Within PBEsol, Pd₆Sn₂Si in P6̄2m, No. 189 is found to have an atomic volume of 15.8 Å^3/atom. A (110) slab of SrSb₂ in P2₁/m, No. 11 (12.7 Å thick layer) was studied in EV93, where its workfunction equals 3.79 eV. A (110) slab of BeCd₂O₃ in Cmc2₁, No. 36 (5.0 Å thick layer) was studied in HSE12, where its theoretical minimum direct energy gap equals 3.188 eV. Mn substituting for Cr in HfWCr4 in F-43m (1 in 16) was studied in HSE06, where its DOS within ~0.4 eV of EF equals 0.651 states/eV per atom. Within PBEsol, a (001) slab of Co₄CuSe₈ in F4̄3m, No. 216 (9.8 Å thick layer) is found to have a workfunction of 5.23 eV. A (101̄0) slab of Ag₂CrO₂ in P3̄m1, No. 164 (7.6 Å thick layer) was studied in HSE06, where its net magnetization equals 0.58 μ_B/atom. A (100) slab of Ru₃Rh in Imm2, No. 44 (8.1 Å thick layer) was studied in r2SCAN, where its γ_surf equals 3.43 J m-2. Within HSE06, a (100) slab of Y₂RhSn in P2₁/m, No. 11 (11.6 Å thick layer) is found to have a theoretical band gap of 0.00 eV.